First-principles data

Within PBEsol, LaMg2TaN4 (space group P3121) is found to have a shear elastic modulus of 56 GPa and a modulus of elasticity in tension of 142 GPa. Within r²SCAN+U, NaCuMgTiO4 (space group P21/m) is found to have a shear elastic modulus of 60 GPa and a modulus of elasticity in tension of 156 GPa. Cu3Au-type HfPt3 was studied in r²SCAN, where its shear elastic modulus equals 119 GPa and its modulus of elasticity in tension equals 309 GPa. Within r²SCAN+rVV10, NaCuAl2Te4 (space group C2/m) is found to have a shear elastic modulus of 12 GPa and a modulus of elasticity in tension of 30 GPa. FeCo2Be (space group Fm-3m) was studied in r²SCAN, where its shear elastic modulus equals 90 GPa and its modulus of elasticity in tension equals 235 GPa. InGa2SnO6 (space group Pnnm) was studied in r²SCAN, where its shear elastic modulus equals 72 GPa and its modulus of elasticity in tension equals 190 GPa. Sc4Zr2Tc3Al3 (space group P-3m1) was studied in r²SCAN, where its shear elastic modulus equals 50 GPa and its modulus of elasticity in tension equals 133 GPa. Os2O3Br4 (space group Pmmm) was studied in r²SCAN+rVV10, where its shear elastic modulus equals 41 GPa and its modulus of elasticity in tension equals 100 GPa.